Simulation summary

According to r²SCAN, a (100)-oriented Ti8Si surface (I4/mmm) (d_slab = 12.9 Å) has a density of electronic states g(E) within roughly 0.2 eV on either side of the Fermi level of 1.105 states/eV per atom.
According to HSE, a (11-20)-oriented BaLaTe2 surface (R-3m) (d_slab = 7.0 Å) has a density of electronic states g(E) within roughly 0.2 eV on either side of the Fermi level of 0.358 states/eV per atom.
At the HSE level, the (010) surface of Ca2Mg3Au2Ga (Cm) (4.4 Å film) (remark: doubtful) shows a density of electronic states g(E) within roughly 0.2 eV on either side of the Fermi level of 0.655 states/eV per atom.
According to r²SCAN, the (11-20) surface of Ge3C (R-3m) (5.4 Å film) has a density of electronic states g(E) within roughly 0.2 eV on either side of the Fermi level of 0.127 states/eV per atom.
According to HSE, a (010) surface slab of Ta5Sn (roughly 14 Å in thickness, corresponding to a {110} face of the cubic parent) has a density of electronic states g(E) within roughly 0.2 eV on either side of the Fermi level of 0.646 states/eV per atom.
At the BLYP level, LaIrAuAl5 (Imm2) shows a density of electronic states g(E) within roughly 0.2 eV on either side of the Fermi level of 0.324 states/eV per atom.
At the r2SCAN+D3(BJ)-ATM level, a (110)-oriented MgLa2Zn surface (Fm-3m) (d_slab = 8.0 Å) shows a density of electronic states g(E) within roughly 0.2 eV on either side of the Fermi level of 0.832 states/eV per atom.
At the r2SCAN+rVV10 level, a sheet of MnPSe4 (C2/m) (1 layer) shows a density of electronic states g(E) within roughly 0.2 eV on either side of the Fermi level of 0.289 states/eV per atom, a spin polarization ratio near the Fermi energy of -3.27 % and a max. atomic spin moment ms of 3.083 μB.
At the vdW-DF-cx level, a (010)-oriented Mg6InBi5 surface (P-1) (d_slab = 13.1 Å) shows a density of electronic states g(E) within roughly 0.2 eV on either side of the Fermi level of 0.294 states/eV per atom.
At the AM05 level, a (100) surface slab of YInGaN3 (about 11 Å thick, orientation given in the ordered crystal's axes, with arsenic in place of the outermost nitrogen) shows a density of electronic states g(E) within roughly 0.2 eV on either side of the Fermi level of 0.095 states/eV per atom.
According to r2SCAN+SOC, Ag5Al3 (C2/m) has a density of electronic states g(E) within roughly 0.2 eV on either side of the Fermi level of 0.241 states/eV per atom.
At the GGA-PBEsol level, a (100)-oriented RhCo2Ni surface (I4/mmm) (d_slab = 3.6 Å) (remark: doubtful: two programs disagree under PBEsol) shows a density of electronic states g(E) within roughly 0.2 eV on either side of the Fermi level of 1.217 states/eV per atom.